PET-OMat gives ThTcCo in Imma (temperature: 1200) a difference between the largest and the smallest expansion along the cell's axes, from 300 K to 1200 K, in dynamics under a universal potential of 14.8 10⁻⁶/K.